First-principles data

Crystal & Space group & Case & Method & Remark & Result \\
\hline
C₂GeSi₂Sn & P3m1 & - & PBE & - & mean density of states in a window of roughly ±0.4 eV centred on EF 0.128 states/eV per atom \\
HfN₄Nb₂Zr & Pmm2 & - & PBEsol & - & mean density of states in a window of roughly ±0.4 eV centred on EF 0.363 states/eV per atom; excess enthalpy over a mechanical mixture of P3m1 ZrNbN₂ and P3m1 HfNbN₂ 0.352 meV/atom \\
As₂Br₆InY₃ & Fmmm & - & PBEsol & - & mean density of states in a window of roughly ±0.4 eV centred on EF 0.377 states/eV per atom \\
B2 cobalt aluminide & Pm3̄m & neutral aluminum-on-cobalt antisite (AlCo), 32 atoms per supercell & PBE & doubtful: the average over energy may be far from the value at the Fermi level itself, and can even change the other way & mean density of states in a window of roughly ±0.4 eV centred on EF 0.495 states/eV per atom \\
Ga₆N₅P & P3m1 & oxygen-for-nitrogen substitution (ON) (site 2 of 5), substitution level 1/15 & vdW-DF-C09 & - & mean density of states in a window of roughly ±0.4 eV centred on EF 0.095 states/eV per atom \\
Al₂BLaRu₂ & P4/mmm & neutral boron vacancy (VB), 24 atoms per supercell & optB88-vdW & - & mean density of states in a window of roughly ±0.4 eV centred on EF 0.535 states/eV per atom \\
Au₅Sb & R32 & neutral gold vacancy (VAu) (next to 10 Au and 2 Sb), 24 atoms per supercell & r²SCAN+D4 & - & mean density of states in a window of roughly ±0.4 eV centred on EF 0.306 states/eV per atom \\
NiAs-type manganese telluride & - & (112̄0) surface, 8.4-Å-thick slab & PBEsol & not the ground state & mean density of states in a window of roughly ±0.4 eV centred on EF 0.747 states/eV per atom; near-EF spin polarization 8.09 %; highest spin magnetic moment among all atomic sites 3.882 μ_B \\
L12-ordered CuPt₃ & - & - & revPBE & - & mean density of states in a window of roughly ±0.4 eV centred on EF 0.890 states/eV per atom; GH 59.16 GPa; E_Hill 161.8 GPa; mixing energy relative to Cu and Pt in the Fm3̄m structure -112.1 meV/atom; Poisson's ratio from the Hill-averaged bulk and shear moduli 0.367; vL (polycrystal) 3.965 km s⁻¹ \\
ordered Ga₀.₄Al₀.₆ & C2/m & zinc-for-gallium substitution (ZnGa), substitution level 1/12 & PBE & doubtful & mean density of states in a window of roughly ±0.4 eV centred on EF 0.371 states/eV per atom \\
Ga3NPAs & P3m1 & Se substituting for P, 1 in 4 & AM05 & - & mean density of states in a window of roughly ±0.4 eV centred on EF 0.081 states/eV per atom \\
CSeTiZr & R3m & tellurium-for-selenium substitution (TeSe), substitution level 1/7 & LDA & - & mean density of states in a window of roughly ±0.4 eV centred on EF 0.385 states/eV per atom \\
C₃GeSi₃Sn & P3m1 & - & GFN1-xTB (tight binding) & - & mean density of states in a window of roughly ±0.4 eV centred on EF 0.086 states/eV per atom \\
CrN₅W₄ & Amm2 & - & PBEsol & - & mean density of states in a window of roughly ±0.4 eV centred on EF 0.580 states/eV per atom \\
delafossite CoO₂Pd & R3̄m & neutral palladium vacancy (VPd), 28 atoms per supercell & PBEsol & doubtful & mean density of states in a window of roughly ±0.4 eV centred on EF 0.509 states/eV per atom \\
Al₂Au₂Th & Cmme & - & AM05 & - & mean density of states in a window of roughly ±0.4 eV centred on EF 0.421 states/eV per atom \\
Ag₃NO₄ & P4̄3n & - & PBE+D3 & doubtful & mean density of states in a window of roughly ±0.4 eV centred on EF 0.066 states/eV per atom \\
Ba₂O₃Pd & Immm & neutral oxygen interstitial (Oᵢ), 30 atoms per supercell & r²SCAN & - & mean density of states in a window of roughly ±0.4 eV centred on EF 0.140 states/eV per atom \\
CGeSi₂ & P3m1 & - & vdW-DF-cx & - & mean density of states in a window of roughly ±0.4 eV centred on EF 0.215 states/eV per atom \\
tetragonal tin monoxide & - & neutral oxygen vacancy (VO), 32 atoms per supercell & LDA & - & mean density of states in a window of roughly ±0.4 eV centred on EF 0.078 states/eV per atom \\
C₄Nb₅TiW₂ & Pm & - & PBEsol & - & mean density of states in a window of roughly ±0.4 eV centred on EF 0.431 states/eV per atom \\
Nb₃W & Fm3̄m & - & WC & - & mean density of states in a window of roughly ±0.4 eV centred on EF 1.038 states/eV per atom \\
Pb3C2Ge & P3m1 & - & PBEsol & - & mean density of states in a window of roughly ±0.4 eV centred on EF 0.247 states/eV per atom \\
ordered W₀.₅Mo₀.₅N & P3m1 & ε_biaxial = -1.6%, strain plane (0001) & PBE & - & mean density of states in a window of roughly ±0.4 eV centred on EF 0.380 states/eV per atom \\
O₄WZr & F222 & - & r²SCAN & - & mean density of states in a window of roughly ±0.4 eV centred on EF 0.446 states/eV per atom \\
CoPtSi₄ & R3̄m & - & PBE & - & mean density of states in a window of roughly ±0.4 eV centred on EF 0.202 states/eV per atom \\
TaNbS2Se2 & P3m1 & Br substituting for Se (site 1 of 4), 8.33% Br & LDA & doubtful & mean density of states in a window of roughly ±0.4 eV centred on EF 0.658 states/eV per atom \\
CGe₃Si₄ & Amm2 & neutral carbon-on-silicon antisite (CSi) (next to 4 Ge), 32 atoms per supercell & PBEsol & - & mean density of states in a window of roughly ±0.4 eV centred on EF 0.126 states/eV per atom \\
CoMn₂NiP₂ & P2₁/m & iron-for-manganese substitution (FeMn) (site 1 of 2), with 12.5% iron & r²SCAN & - & mean density of states in a window of roughly ±0.4 eV centred on EF 0.473 states/eV per atom; near-EF spin polarization -28.50 %; M_tot per cell 21.76 μ_B; highest spin magnetic moment among all atomic sites 2.909 μ_B \\
AlB2-type lutetium diboride & P6/mmm & - & LDA & - & mean density of states in a window of roughly ±0.4 eV centred on EF 0.289 states/eV per atom \\
NbC & Immm & - & PBEsol & - & mean density of states in a window of roughly ±0.4 eV centred on EF 0.359 states/eV per atom; directionally averaged bare plasma frequency 7.574 eV; ⟨ρλ⟩ (orientational average) 7.100 10⁻¹⁶ Ω m² \\
B2 Mo₀.₅W₀.₅ & - & - & PBE & - & mean density of states in a window of roughly ±0.4 eV centred on EF 0.539 states/eV per atom; mixing energy relative to Mo and W in the Im3̄m structure -10.21 meV/atom \\